ligand-dissociation step Rh(cyclo[CH₂CH₂CHCHCH₂CHCHCH])* ⟶ Rh* + cyclo[CH₂CH₂CHCHCH₂CHCHCH]* at the Rh(111) surface; harmonic transition-state theory on RPBE//rev-vdW-DF2 (remark: a much lower path may exist; DFT didn't follow the whole path); log10 k_f(200 °C) in s⁻¹: -7.3; log10 k_f(300 °C) in s⁻¹: -4.0; log10 k_f(400 °C) in s⁻¹: -1.6; log10 of the reverse reaction rate per site in s⁻¹ at unit coverages and 300 °C: 5.1
amorphous 4:1:1 indium-gallium-zinc oxide, In atom (neighbours O at 2.01, 2.04, 2.12 and 2.14 Å; nearest metal Zn at 2.90 Å; 4.53 Å from the defect) at an O vacancy (charge +1; the missing O was bonded to 1 In, 1 Ga and 2 Zn; nearest metals Ga at 1.8 Å, In at 2.3 Å, Zn at 2.3 Å, Zn at 2.5 Å and Zn at 3.4 Å); r2SCAN (remark: not checked against measurements; a learned potential made the glass; it may ionize in a larger cell; this method's Ga and In couplings were 30 to 70% too small in two measured radicals; the isotropic part lacks core polarization; this form is never the stable one in HSE06); isotropic part of the ¹¹⁵In hyperfine tensor: 113 MHz; ¹¹⁵In HFCC (smallest-magnitude principal component): 110 MHz; second-strongest principal hyperfine coupling to the indium-115 nucleus: 110 MHz; ¹¹⁵In A-tensor principal value (largest by absolute value): 119 MHz
α-cristobalite SiO2(101) with 4.9 NH2 per nm², reaction N-H* + SiH3(NiPr2) → N-SiH3* + HNiPr2 (first ligand exchange), 1.63 nm² cell; r2SCAN+rVV10 (remark: the surface is metastable, as it has a lower form; charges from the smooth valence density); net Bader charge of the reacting H at the TS: 0.52 e; net Bader charge of the reacting Si at the TS: 2.69 e
the reaction cyclo[CCCHCHCHCH]* → CCHCHCHCHC* on Ru/Si-terminated CsCl-type RuSi(110); r2SCAN+rVV10//rev-vdW-DF2 (remark: not checked against measurements); ΔE_r (each adsorbed species calculated separately): 0.49 eV
the gas-phase reaction TaF4(NHMe) → TaF4 + NHMe; CCSD(T)//PBE0-D3(BJ) (remark: not checked against measurements); bond dissociation enthalpy at 298 K: 392.5 kJ mol⁻¹
the reaction SiH3OC(CH3)(CHC(CH3)(O))* → acac* + SiH3* on Si-terminated CoSi2(111), acac: acetylacetonate; harmonic transition-state theory on r2SCAN+rVV10//rev-vdW-DF2 (remark: the same calculation in rev-vdW-DF2 missed its lab check on barriers; a lower, chelated state may have been missed); log10 k_f(200 °C) in s⁻¹: 4.8; log10 k_f(300 °C) in s⁻¹: 6.4; log10 k_f(400 °C) in s⁻¹: 7.6
zinc-blende Si₀.₅Ge₀.₅, Bᵢ defect, an ordered alloy, net spin 1 μB at charge 0 and 0 μB at charge -1, in a metastable form at charge 0; HSE06 (remark: one charge is never the lowest (negative U); such values missed their lab check); emission FWHM at 0 K for electron capture in charge state 0: 0.14 eV
InGaZnO₄ in the amorphous phase, Ga atom (bonded to 5 O; to 6 O without the defect; 2.31 Å from the defect) at an O vacancy (charge 0; the missing O was bonded to 1 In and 3 Ga; nearest metals Ga at 1.8 Å, Ga at 2.3 Å, Ga at 2.3 Å, In at 2.4 Å and Ga at 3.6 Å); r2SCAN (remark: such values missed their lab check; a learned potential made the glass; it may ionize in a larger cell); ⁷¹Ga C_Q: 16.5 MHz; EFG asymmetry parameter η: 0.33
a free-standing (010) film of 2 cation layers cut from polar orthorhombic (Pca21) HfO2, polar axis c, in-plane lattice relaxed, with areas as cut, bare; HSE06 on r2SCAN+rVV10 geometries (remark: not checked against measurements; the film left that phase as it relaxed, and what it became depends on the search; the k-mesh can miss a band edge); VBM depth below the mean vacuum level of the two faces: 8.41 eV; mean of the top- and bottom-surface EAs: 3.71 eV; theoretical band-gap energy (counting any surface states): 4.69 eV
dissociative electron ionisation of an isolated SOBr molecule into SO⁺, atomic bromine and 2 outgoing electrons; PBE0-D3(BJ)//ωB97X-D3(BJ) (remark: not checked against measurements); 0 K thermochemical limit for the reaction: 12.44 eV
hydrogenated amorphous silicon carbide (a-SiC:H, 42 at.% H, Si₄₀C₄₄H₆₀ cell), reaction Si-H + H2O → Si-OH + H2 of one molecule with one Si-H bond, at the bond with the lowest transition state found; PBE0-D3(BJ) on r2SCAN+rVV10 geometries (remark: barely checked against measurements; the glass is a bond-switching model; probably about 0.2 eV too low, to judge by coupled cluster on molecules); reaction barrier measured from the molecule's most stable state beside the bond: 1.50 eV
the gas-phase dissociation n-C4H10 → nBu + H, parent molecule: butane; r2SCAN-D4//ωB97X-D3(BJ) (remark: not checked against measurements); ΔE_diss(0 K): 4.06 eV
Si(111) whose top-layer Si atoms each carry one H, etch step (*Si)SiH3 + HF(g) → *SiH + SiH3F(g) (HF breaking the last Si-Si back bond), 1.15 nm² cell; r2SCAN+rVV10; ΔZPE of activation from the adsorbed state: -0.08 eV; zero-point contribution to the energy of the transition state above the separated reactants: -0.04 eV; ΔZPE of adsorption before reaction: 0.04 eV; difference in zero-point vibrational energy between the separated products and the separated reactants: 0.02 eV
SiO₂ on Si₀.₇₅Ge₀.₂₅(001) biaxially strained to the Si lattice constant, Si atom (bonded to 2 O at 1.64 to 1.65 Å and 2 Si at 2.33 to 2.35 Å; 3.9 Å from the defect's centre; 0.8 Å into the Si0.75Ge0.25 from the interface) at interstitial H (charge +1; 1.4 Å into the amorphous SiO2 from the interface) in a stack; HSE06 ΔSCF (remark: atoms' shifts narrowly missed their lab check; one small model of the interface; the alloy is an ordered stand-in; the frozen core made Si's shifts 12% too large in test molecules); XPS binding-energy shift of Si 2p from the same atom's defect-free value: 0.40 eV
amorphous 1:3:6 indium-gallium-zinc oxide, O atom (bonded to 1 In and 3 Zn; 3.49 Å from the defect) at an O vacancy (charge 0; the missing O was bonded to 2 Ga and 2 Zn; nearest metals Ga at 1.4 Å, Ga at 1.6 Å, Zn at 2.1 Å, Zn at 2.5 Å and Zn at 3.3 Å); r2SCAN (remark: not checked against measurements; a learned potential made the glass; with the core hole its sign may differ); initial-state O 1s core-level binding energy shift relative to the O average in the defect-free film: -0.31 eV; initial-state O 1s core-level shift (CLS) from the same atom's binding energy in the pristine structure: -0.09 eV
wurtzite GaN containing 16.7 at.% lanthanum relative to total cations, stress-free, one quasi-random Ga40La8N48 cell; r2SCAN (remark: not checked against measurements); kt2 (electromechanical coupling): 1.9 %
reaction CH3NCH* → CH3N* + CH* on Mo/Si-terminated tetragonal MoSi2(110); harmonic transition-state theory on RPBE//rev-vdW-DF2; log10 k_f(200 °C) in s⁻¹: 0.8; log10 k_f(300 °C) in s⁻¹: 3.0; log10 k_f(400 °C) in s⁻¹: 4.6; log10 of the reverse reaction rate per site in s⁻¹ at unit coverages and 300 °C: -6.6
the gas-phase insertion SiHCl3 + SiH2 → SiH3SiCl3; PW6B95-D3(BJ)//ωB97X-D3(BJ); enthalpy of reaction at 298 K: -236.0 kJ mol⁻¹
diamond-cubic germanium, nearest-neighbor Sb(Ge)–Va(Ge) pair, net spin 1 μB at charge 0 and 2 μB at charge -1; HSE06 (remark: the spin is unsure; depends on the cell's size); offset ΔQ of the potential energy curve minima for charge states 0 and -1: 3.63 amu^½ Å; maximum atomic displacement between charge states 0 and -1: 0.18 angstrom
amorphous 1:1:4 indium-gallium-zinc oxide, Zn atom (bonded to 5 O; 3.71 Å from the defect) at an O vacancy (charge 0; the missing O was bonded to 2 Ga and 1 Zn; nearest metals Ga at 1.4 Å, Ga at 1.6 Å, Zn at 1.7 Å, Ga at 3.1 Å and Ga at 3.5 Å); r2SCAN (remark: such values missed their lab check; a learned potential made the glass); ⁶⁷Zn quadrupolar coupling constant C_Q: 14.1 MHz; EFG asymmetry parameter η: 0.10
gaseous TiMe2, name: dimethyltitanium; B2GP-PLYP-D3(BJ)//ωB97X-D3(BJ) (remark: the singlet is spin-contaminated, so the true gap is probably about twice this); triplet-to-singlet electronic energy change: 0.38 eV
L21 Cu₂ScAl; RPBE (remark: not checked against measurements); electron-phonon coupling constant λ: 0.312; transport electron-phonon coupling constant λ_tr: 0.323; ω_log: 14.3 meV
transition state in the aqueous oxidation of the Ge-H bond of GeH(SiH3)(OH)-H (a cluster model of SiGe) by peracetic acid, 3 further explicit waters, etchant at 1 mol/L, one-step oxidation; at this point: Ge-O forms, H-O forms, Ge-H breaks and O-O breaks; B3LYP-D4/C-PCM; Ge–H distance to the leaving group: 1.638 angstrom; unsigned wavenumber of the imaginary mode: 831 cm-1; germanium–oxygen separation along the forming bond: 2.969 angstrom; ∠(forming bond, bond to LG): 12 degrees
sylvanite AgAuTe₄, r2SCAN structure, axes b < a < c; PBEsol (remark: without dispersion, so weakly bound layers or chains may lie too far apart; its Fermi surface is small, so slight doping could change this greatly; it has a gap, or nearly one, in some functional, so may be no metal); ρλ product (constant mean free path, from the direction-averaged conductivity): 333 ×10⁻¹⁶ Ω m²
clean Ru(0001), H2 adsorbed on a full inhibitor layer of methanesulfonic acid (bound by MeSO3H → CH3SO3* + ½ H2; 5.7 per nm²), 1.57 nm² cell; RPBE//r2SCAN+rVV10 (remark: r2SCAN+rVV10 missed its lab check on layers' densities and losses; the reference surface relaxed to a lower form); molecular E_ads, negative for exothermic adsorption: -0.16 eV
ClF3 adsorbed on fluorinated wurtzite ZnO(10-10), with 11.9 F per nm², coverage 0.75 per nm², reacted: split into F2Cl (on O and Zn) and F (on Zn), 1 Cl-F bond opened; HSE06-D3//r2SCAN+rVV10 (remark: not checked against measurements; the surface is metastable, as it has a lower form; other products may be lower); adsorption energy of the reacted state relative to the gas-phase molecule (negative if exothermic): -1.24 eV
amorphous indium zinc oxide with an atomic In:Zn ratio of 1:2, O atom (bonded to 1 In and 2 Zn; 3.40 Å from the defect) at an O vacancy holding one H (charge +1; as H on metal; the missing O was bonded to 2 In and 2 Zn; nearest metals Zn at 2.0 Å, Zn at 2.1 Å, In at 2.1 Å, In at 2.4 Å and Zn at 3.4 Å); r2SCAN (remark: not checked against measurements; a learned potential made the glass; without the cell's charged background, about 0.2 eV higher per unit of positive charge; with the core hole its sign may differ); initial-state O 1s core-level binding energy shift relative to the O average in the defect-free film: -0.29 eV; initial-state O 1s core-level shift (CLS) from the same atom's binding energy in the pristine structure: 0.01 eV
alpha-quartz GeO2 in P3121, interstitial Li, in the lowest form on its migration path; r2SCAN (remark: not checked against measurements); lowest eigenvalue of the elastic dipole tensor in charge state +1, with the Fermi level at the VBM (positive for lattice expansion): 1.3 eV; P_2 (principal elastic dipole components ordered P_1 ≤ P_2 ≤ P_3, positive = expansive), q = +1, E_F = E_VBM: 1.8 eV; elastic dipole tensor, max. principal value (q = +1, E_F at VBM, > 0 for expansion): 2.1 eV
Ti(NMe2)4 adsorbed on Mo(110), with half a layer of O in threefold hollows (2×1), coverage 0.89 per nm², intact; vdW-DF2 (remark: not checked against measurements; at best metastable, as a reacted form is lower in r2SCAN+rVV10); adsorption energy (negative if bound): -1.12 eV
two-atom system of uncharged Ni and Se in free space, lowest electronic state found, relative to the separate atoms; scalar-relativistic Hartree-Fock (remark: not checked against measurements); pair interaction energy at an interatomic distance of 0.6 Å: 841.6 eV; pair interaction energy at an interatomic distance of 0.7 Å: 486.9 eV; pair interaction energy at an interatomic distance of 0.8 Å: 289.2 eV; pair interaction energy at an interatomic distance of 0.9 Å: 170.2 eV; pair interaction energy at an interatomic distance of 1 Å: 101.8 eV; pair interaction energy at an interatomic distance of 1.1 Å: 63.30 eV
the gas-phase reaction SiBr3Cl → SiBr2Cl + Br; ωB97M-V//PBE0-D3(BJ); reaction enthalpy at 298 K: 367.5 kJ mol⁻¹
gaseous RhMeF2⁻, doublet, anion of: difluoro(methyl)rhodium; ωB97X-D3(BJ); zero-point energy correction: 1.053 eV; lowest harmonic wavenumber ν̃_min: 40 cm-1; maximum harmonic wavenumber ν̃_max: 3106 cm-1